compound & functional & result \\
\hline
AlP(100) on top of AlInAs$_2$(001) [zincblende (100)] & r²SCAN+rVV10 with HSE06 band edges & valence band offset E$_v$(film) − E$_v$(substrate) -0.434 eV; conduction band offset E$_c$(film) − E$_c$(substrate) 0.433 eV \\
ZnSe(110) on top of La$_2$Zr$_2$O$_7$(110) & r²SCAN+rVV10 with HSE06 band edges & valence band offset E$_v$(film) − E$_v$(substrate) 2.09 eV; conduction band offset E$_c$(film) − E$_c$(substrate) -1.12 eV \\
GaSe(0001) (P6$_3$/mmc) on top of CeO$_2$(111) & r²SCAN+rVV10 with HSE06 band edges & valence band offset E$_v$(film) − E$_v$(substrate) 1.33 eV; conduction band offset E$_c$(film) − E$_c$(substrate) -0.352 eV \\
Ge$_3$N$_4$(10$\bar{1}$0) on top of CoAl$_2$O$_4$(110) & r²SCAN+rVV10 with HSE06 band edges & valence band offset E$_v$(film) − E$_v$(substrate) 1.01 eV; conduction band offset E$_c$(film) − E$_c$(substrate) -0.253 eV \\
Pb$_2$ZrTiO$_6$(100) [perovskite (110)] on top of Sr$_2$Ta$_2$O$_7$(010) & r²SCAN+rVV10 with HSE06 band edges & valence band offset E$_v$(film) − E$_v$(substrate) 1.75 eV \\
ZnGa$_2$Se$_4$(001) on top of LaSF(001) & r²SCAN+rVV10 with HSE06 band edges & valence band offset E$_v$(film) − E$_v$(substrate) 1.16 eV; conduction band offset E$_c$(film) − E$_c$(substrate) 1.24 eV \\
ZnTe(110) on top of SrZnO$_2$(001) & r²SCAN+rVV10 with HSE06 band edges & valence band offset E$_v$(film) − E$_v$(substrate) 2.31 eV; conduction band offset E$_c$(film) − E$_c$(substrate) 0.487 eV \\
P63mc GaN(11-20) on Pnma MoO3(100) & r²SCAN+rVV10 with HSE06 band edges & valence band offset E$_v$(film) − E$_v$(substrate) 2.33 eV; conduction band offset E$_c$(film) − E$_c$(substrate) 2.32 eV \\
PbZrO$_3$(100) on top of Ge(110), lattice match 4 & r²SCAN+rVV10 with HSE06 band edges & valence band offset E$_v$(film) − E$_v$(substrate) -1.48 eV; conduction band offset E$_c$(film) − E$_c$(substrate) 1.38 eV \\
BaMg$_2$Bi$_2$(10$\bar{1}$1) on top of Na$_3$P(10$\bar{1}$1), lattice match 3 & r²SCAN+rVV10 with HSE06 band edges & valence band offset E$_v$(film) − E$_v$(substrate) 0.653 eV; conduction band offset E$_c$(film) − E$_c$(substrate) 0.0660 eV \\
ZnGa$_2$O$_4$(110) on top of SrBiO$_3$(010) & r²SCAN+rVV10 with HSE06 band edges & valence band offset E$_v$(film) − E$_v$(substrate) -1.26 eV; conduction band offset E$_c$(film) − E$_c$(substrate) 2.07 eV \\
BiCuS$_2$(001) on top of Sn$_2$S$_3$(001) & r²SCAN+rVV10 with HSE06 band edges & valence band offset E$_v$(film) − E$_v$(substrate) -0.0641 eV; conduction band offset E$_c$(film) − E$_c$(substrate) -0.0862 eV \\